First-principles data

Compound, Symmetry, Case, Theory, Result
La2FeIr3P4, "P-4m2, no. 115", "Mn replacing Fe, 1 in 4", PBEsol+DMFT, largest lasting moment of a d shell in the paramagnet 1.905 μB; largest instantaneous moment of a d shell 2.624 μB
ZrNbGa, "P4/nmm, no. 129", -, PBEsol+DMFT, largest lasting moment of a d shell in the paramagnet 0.094 μB; largest instantaneous moment of a d shell 1.737 μB; mass enhancement of the quasiparticles 1.056
Sr3Fe2GaO9, "P-3m1, no. 164", "vanadium replacing Fe, 1 in 6", PBEsol+DMFT, largest lasting moment of a d shell in the paramagnet 3.765 μB; largest instantaneous moment of a d shell 3.922 μB
PbSb2O6-type MnSb2O6, -, "Bi replacing Sb, 8.33% Bi", PBEsol+DMFT, largest lasting moment of a d shell in the paramagnet 4.882 μB; largest instantaneous moment of a d shell 4.894 μB